Formula & Space group & System & Method & Remark & Result \\
\hline
NNbTa & P4/nmm & - & DFT (PBE) & - & density of states within about 0.2 eV of the Fermi level 0.604 states/eV per atom \\
cubic O$_{3}$Re & Pm$\bar{3}$m & -3% (111) biaxial strain, out-of-plane dimension fixed & AM05 & doubtful & density of states within about 0.2 eV of the Fermi level 0.197 states/eV per atom \\
Cu$_{2}$Sc & I4/mmm & - & LDA (VWN) & - & density of states within about 0.2 eV of the Fermi level 0.388 states/eV per atom; mean Fermi velocity 5.006 10⁵ m/s \\
Ti2CuGa & I4/mmm & on the lattice of Ti2CuAl & DFT (PBE) & - & density of states within about 0.2 eV of the Fermi level 1.054 states/eV per atom; mean Fermi velocity 3.447 10⁵ m/s; spin polarisation near the Fermi level -8.46 %; largest spin moment on one atom 0.281 μB \\
VSb2 & I4/mcm & - & DFT (PBE) & - & density of states within about 0.2 eV of the Fermi level 0.810 states/eV per atom \\
delta-AuSn & - & (11$\bar{2}$0)-plane biaxial strain: -0.8% & PW91 & - & density of states within about 0.2 eV of the Fermi level 0.341 states/eV per atom; mean Fermi velocity 11.31 10⁵ m/s; energy relative to the unstrained cell 0.816 meV/atom; mean in-plane stress, positive in tension -0.761 GPa \\
antiperovskite InNSc$_{3}$ & Pm$\bar{3}$m & - & revTPSS & - & density of states within about 0.2 eV of the Fermi level 0.474 states/eV per atom \\
PtCu3 & Pm-3m & +2.4% uniaxial strain along [001] & DFT-LDA & - & density of states within about 0.2 eV of the Fermi level 0.450 states/eV per atom; mean Fermi velocity 5.125 10⁵ m/s; energy relative to the unstrained cell 2.239 meV/atom \\
CuO$_{3}$Zn$_{2}$ & I4/mmm & - & DFT (PBEsol) & doubtful & density of states within about 0.2 eV of the Fermi level 0.336 states/eV per atom; largest spin moment on one atom 0.377 μB \\
MgNi$_{3}$Si & Pm$\bar{3}$m & - & DFT-LDA & - & density of states within about 0.2 eV of the Fermi level 0.526 states/eV per atom; elastic constant C11 321.2 GPa; elastic constant C12 27.95 GPa; elastic constant C44 -7.00 GPa \\
CNNbZr & P3m1 & - & DFT (PBEsol) & - & density of states within about 0.2 eV of the Fermi level 0.200 states/eV per atom; mean Fermi velocity 4.837 10⁵ m/s; shear modulus (Hill average) 160.9 GPa; Young's modulus (Hill average) 405.9 GPa; elastic constant C11 527.0 GPa; elastic constant C12 166.0 GPa \\
ScSe & Fm$\bar{3}$m & cell parameters taken from YSe & SCAN & - & density of states within about 0.2 eV of the Fermi level 0.769 states/eV per atom; mean Fermi velocity 5.539 10⁵ m/s \\
Pb & Fm-3m & at 4 GPa & DFT (PBE) & - & density of states within about 0.2 eV of the Fermi level 0.485 states/eV per atom; mean Fermi velocity 14.53 10⁵ m/s \\
L12 Al$_{3}$Lu & - & - & DFT (PBE) & - & density of states within about 0.2 eV of the Fermi level 0.319 states/eV per atom \\
AlAsNV & P3m1 & - & PW91 & - & density of states within about 0.2 eV of the Fermi level 0.553 states/eV per atom; mean Fermi velocity 3.007 10⁵ m/s; spin polarisation near the Fermi level 46.52 %; largest spin moment on one atom 1.817 μB \\
CuAl2 & P4/mmm & on the lattice of IrAl2 & WC & - & density of states within about 0.2 eV of the Fermi level 0.343 states/eV per atom; mean Fermi velocity 9.787 10⁵ m/s \\